{"formula": "dimer-reconstructed Si(100)-(2×1) surface with each dimer atom capped by one Cl", "case": "etch step (*Si)2(*SiCl)SnCl + Cl(g) → (*Si)2SnCl2 + *SiCl• (Cl• breaking the Sn-Si dimer bond, from the Sn side; Sn in place of the reacting Si atom), surface unit cell of 1.18 nm²", "xc": "r2SCAN+rVV10", "remark": "without the halogen atom's spin-orbit coupling", "zero-point vibrational energy correction to the adsorption energy before reaction [eV]": 0.01}
{"formula": "(01-12) surface of α-AlF3 at its pentacoordinate site", "case": "ligand transfer F* + NbCl5 → Cl* + NbFCl4, which hands Cl to a top Al atom (originally bonded to 5 F), surface unit cell of 1.92 nm²", "xc": "r2SCAN+rVV10", "zero-point vibrational energy correction to the adsorption energy before reaction [eV]": 0.03}
{"formula": "3C-SiC(001)-2x1, H-covered except at the site", "case": "reaction SiCl2(g) → SiCl2* (addition to dangling bonds; one Si atom bonds to the bare site) at a bare Si atom, co-adsorbed H on an adjacent Si, slab supercell with 1.52 nm² surface area per side", "xc": "r2SCAN+rVV10", "ΔE_ZPE of adsorption, prior to reaction [eV]": 0.02, "zero-point energy correction to the reaction energy from the separated reactants to the product [eV]": 0.05}
{"formula": "bromine-passivated Ge(100)-2×1 surface with one bromine atom on each dimer atom", "case": "etch step (*Ge)2(*GeBr)GeBr + H(g) → (*Ge)(*GeBr)GeHBr + *Ge• (H• breaking the Ge-Ge back bond), 1.28 nm² supercell", "xc": "r2SCAN+rVV10", "ΔZPE_ads (before reaction) [eV]": 0.03, "ZPE correction to the reaction energy (separated reactants → product) [eV]": 0.19}
{"formula": "hydroxylated monoclinic HfO2 (-111) with terminal OH, bridging OH and H2O densities of 2.3, 2.3 and 2.3 nm⁻² respectively", "case": "reaction O-H* + Hf(NMe2)4 → O-Hf(NMe2)3* + HNMe2 (first ligand exchange), 1.31 nm² surface cell", "xc": "r2SCAN+rVV10", "remark": "includes a rearrangement of the surface", "ΔE_ZPE for reactant adsorption before reaction [eV]": -0.01}
{"formula": "fluorinated wurtzite ZnO(10-10), with 11.9 F per nm²", "case": "ligand transfer F* + SiHCl3 → Cl* + SiHFCl2, which hands Cl to a top Zn atom (originally bonded to 4 F and 1 O), 1.34 nm² cell", "xc": "r2SCAN+rVV10", "remark": "the surface is metastable, as it has a lower form", "zero-point vibrational energy correction to the adsorption energy before reaction [eV]": 0.02}